First-principles data

Crystal	Space group	Functional	Computed least direct gap [eV]
O6 Pt1 Se1 Zn1	P-31c, #163	r²SCAN+rVV10	2.25